DFT results

| Compound | Symmetry | Case | Theory | Result |
|---|---|---|---|---|
| Ti3Te2Se | R32 | on the lattice of Zr3Te2Se | PBEsol+DMFT | largest persistent d-electron local moment in the paramagnet 0.182 μB; max. instantaneous d moment 1.707 μB; quasiparticle mass enhancement 1.339 |
| rhombohedral divanadium trioxide | - | at 3 GPa | PBEsol+DMFT | largest persistent d-electron local moment in the paramagnet 1.586 μB; max. instantaneous d moment 2.048 μB; quasiparticle mass enhancement 4.685 |
| Cr3Ge | Pm-3n | - | PBEsol+DMFT | largest persistent d-electron local moment in the paramagnet 0.198 μB; max. instantaneous d moment 1.956 μB; quasiparticle mass enhancement 1.281 |
| TaMnNiRh | I-4m2 | -0.75% uniaxial strain along [001] | PBEsol+DMFT | largest persistent d-electron local moment in the paramagnet 2.614 μB; max. instantaneous d moment 3.021 μB |
| NbS | I41md | - | PBEsol+DMFT | largest persistent d-electron local moment in the paramagnet 0.083 μB; max. instantaneous d moment 1.708 μB; quasiparticle mass enhancement 1.108 |
| Cr4Co2CAs | P-3m1 | - | PBEsol+DMFT | largest persistent d-electron local moment in the paramagnet 0.611 μB; max. instantaneous d moment 2.209 μB; quasiparticle mass enhancement 1.520 |
| TaW2Cu | Fm-3m | - | PBEsol+DMFT | largest persistent d-electron local moment in the paramagnet 0.009 μB; max. instantaneous d moment 0.509 μB; quasiparticle mass enhancement 1.002 |
| VTe | Cmcm | +2% biaxial strain in the (001) plane | PBEsol+DMFT | largest persistent d-electron local moment in the paramagnet 2.474 μB; max. instantaneous d moment 2.820 μB |
| Rh3Co4Pt | Pmm2 | - | PBEsol+DMFT | largest persistent d-electron local moment in the paramagnet 1.123 μB; max. instantaneous d moment 1.764 μB; quasiparticle mass enhancement 2.277 |
| VBSbO | P4/nmm | on the lattice of VBAsO | PBEsol+DMFT | largest persistent d-electron local moment in the paramagnet 2.465 μB; max. instantaneous d moment 2.693 μB |
| Li2LaRuO6 | Fm-3m | - | PBEsol+DMFT | largest persistent d-electron local moment in the paramagnet 0.436 μB; max. instantaneous d moment 1.751 μB; quasiparticle mass enhancement 1.231 |
| FeCo4Pt6Ni | Pmm2 | - | PBEsol+DMFT | largest persistent d-electron local moment in the paramagnet 2.580 μB; max. instantaneous d moment 2.815 μB |